Formula; Symmetry; System; Theory; Result
PdV₄; No. 69; -; hybrid DFT (HSE06); theoretical band gap E_g 0.00 eV
LiAuH2; R-3m; +3% uniaxial strain along [0001], other dimensions held; DFT (PBEsol); "strain energy per atom 2.828 meV/atom; uniaxial stress σ (positive in tension) 2.954 GPa"